According to SevenNet-l3i5+D3(BJ) (machine-learned potential), Hg4Se2STe (space group Amm2) has a highest zone-centre vibration of the computed cell of 233.9 cm⁻¹ and an energy of mixing from Hg4S3Te and Hg4Se3Te in the Amm2 structure of 0.970 meV/atom.
At the PBEsol level, ordered Mg0.4Cd0.6S (space group Imm2) shows a highest zone-centre vibration of the computed cell of 350.4 cm⁻¹.
At the MACE-MPA-0 (machine-learned potential) level, AgSbS3 (space group Cmcm) shows a highest zone-centre vibration of the computed cell of 433.1 cm⁻¹.
According to MACE-MPA-0 (machine-learned potential), Mg3Cd3HfO8 (space group C2/m) has a highest zone-centre vibration of the computed cell of 609.4 cm⁻¹ and an energy of mixing from Mg6HfO8 and Cd6HfO8 in the Fm-3m structure of 58.42 meV/atom.
According to r2SCAN, CsRbLi2Br2Cl2 (space group Amm2) has a highest zone-centre vibration of the computed cell of 351.1 cm⁻¹.
According to r2SCAN, K2Li2STe (space group P4mm) has a highest zone-centre vibration of the computed cell of 402.5 cm⁻¹.
At the r2SCAN level, Mn3HgTe4 (space group P1) (+1.5% uniaxial strain along [010]) shows a highest zone-centre vibration of the computed cell of 188.4 cm⁻¹, a largest spin moment on one atom of 4.508 μB, an energy relative to the unstrained cell of 1.137 meV/atom and a uniaxial stress, positive in tension of 0.758 GPa.
According to MACE-MPA-0 (machine-learned potential), Ba2CoAgC (space group P4/mmm) has a highest zone-centre vibration of the computed cell of 768.2 cm⁻¹.
At the MACE-MPA-0 (machine-learned potential) level, PdPt3B2 (space group Pm) shows a highest zone-centre vibration of the computed cell of 618.8 cm⁻¹ and an energy of mixing from Pd2B and Pt2B in the Pnnm structure of -14.76 meV/atom.
According to HSE06, Cu4TaNb3O12 (space group C2) has a highest zone-centre vibration of the computed cell of 930.8 cm⁻¹ and an energy of mixing from CuNbO3 and CuTaO3 in the C2/m structure of -1.892 meV/atom.
According to r2SCAN, La2Ga2O2Se3S (space group Pmc21) has a highest zone-centre vibration of the computed cell of 676.3 cm⁻¹ and an energy of mixing from LaGaOS2 and LaGaOSe2 in the Pbcm structure of 6.281 meV/atom.
At the PET-MAD-S 1.6 (machine-learned potential) level, FrLiCuPo2 (space group I-4m2) (remark: doubtful: it relaxed to a cell whose proportions differ from the given one's by over 8%) shows a highest zone-centre vibration of the computed cell of 374.7 cm⁻¹.
According to r2SCAN, Si6C3SnGe2 (space group Fmm2) has a highest zone-centre vibration of the computed cell of 700.8 cm⁻¹ and an energy of mixing from Si2CSn and Si2CGe in the Fmm2 structure of -0.422 meV/atom.
According to PBEsol, wurtzite GaP (space group P63mc) has a highest zone-centre vibration of the computed cell of 379.5 cm⁻¹.
At the r2SCAN level, Mg2Hg2Se3S (space group Pm) shows a highest zone-centre vibration of the computed cell of 334.0 cm⁻¹ and an energy of mixing from MgHgSe2 and MgHgS2 in the Pmn21 structure of 14.43 meV/atom.
At the PET-OMAD-S (machine-learned potential) level, Bi2O2Te (bismuth oxytelluride) (space group I4/mmm) shows a highest zone-centre vibration of the computed cell of 473.7 cm⁻¹.